Task: estimate the r2SCAN+rVV10 with HSE06 band edges result for Cr on Mg's site in Cu2MgGeTe4 (I-42m) (remark: further charges may be stable).
Answer: unpaired electron count at charge 0 4 and unpaired electron count at charge -1 5

Q: What does r2SCAN+rVV10 with HSE06 band edges give for Cr_Sn in Ag₂BeSnSe₄ (#82)?
A: The unpaired electron count at charge 0 is 2 and the unpaired electron count at charge -1 is 3.

Q: What does r2SCAN with HSE06 band edges give for Se on Zn's site in Zn8Se7S (F-43m) (site 16e at 0.62 0.62 0.62) (remark: further charges may be stable)?
A: The unpaired electron count at charge +2 is 0.00, the unpaired electron count at charge +1 is 1, the unpaired electron count at charge 0 is 0.00 and the unpaired electron count at charge -2 is 0.00.

Q: What does r2SCAN with HSE06 band edges give for Mg on Na's site in NaW2O5(AsO4) (P212121) (remark: further charges may be stable)?
A: The unpaired electron count at charge +1 is 0.00 and the unpaired electron count at charge 0 is 1.

Task: estimate the r2SCAN+rVV10 with HSE06 band edges result for N_Se in SrCa₂Se₃ (#164) (site 2d at 1/3 2/3 0.82).
Answer: unpaired electron count at charge +2 1, unpaired electron count at charge 0 1 and unpaired electron count at charge -1 0.00

Q: What does r2SCAN+rVV10 with HSE06 band edges give for Sb_Al in ordered AlSb₀.₅As₀.₅ (#115)?
A: The unpaired electron count at charge +2 is 0.00, the unpaired electron count at charge +1 is 1 and the unpaired electron count at charge 0 is 0.00.

Q: What does r2SCAN with HSE06 band edges give for v_Zn in defect chalcopyrite ZnGa₂Se₄ (#82)?
A: The unpaired electron count at charge -1 is 1 and the unpaired electron count at charge -2 is 0.00.

Task: estimate the r2SCAN with HSE06 band edges result for Cu vacancy in Cu2GaAlO4 (P-3m1).
Answer: unpaired electron count at charge 0 1 and unpaired electron count at charge -1 0.00